| crystal | symmetry | system | functional | remark | result |
|---|---|---|---|---|---|
| SnSi3C4 | P-43m | uniaxially strained by +1.6% along [111], zero transverse strain | DFT (LDA) | - | hole conductivity effective mass (directional harmonic mean) 0.617 mₑ; energy relative to the unstrained structure 4.115 meV/atom; σ_uniaxial (tensile > 0) 7.223 GPa |
| Al3As2P | Cmc21 | - | DFT-PBEsol | - | aggregate compressional wave velocity VP 6.297 km s⁻¹; transverse acoustic velocity vT in polycrystalline form 3.486 km s⁻¹; θD from the mean sound velocity 412.3 K |
| VZnSrF7 | C2 | - | DFT-r2SCAN | - | largest local magnetic moment (spin contribution) 1.860 μB |
| Ge2SSe | Pmn21 | - | DFT (LDA) | doubtful: it includes the strain energy of another functional's geometry | enthalpy of formation -0.28 eV/atom |
| CrAgGe2O6 | C2/c | - | PBE+U | - | volume 12.4 Å3/atom |
| α-NaS | P-62m | uniaxially strained by +3% along [11-20], zero transverse strain | DFT-PBE | - | calculated lowest direct band-gap energy E_dir 1.753 eV |
| TiSnPb2O6 | R3m | uniaxially strained by +1.6% along [0001], zero transverse strain | PET-OMat-S (machine-learned potential) | - | energy relative to the unstrained structure 1.864 meV/atom; σ_uniaxial (tensile > 0) 2.750 GPa |
| ZrPbCa2O6 | Fm-3m | - | MACE-MPA-0 (machine-learned potential) | - | volume 14.9 Å3/atom |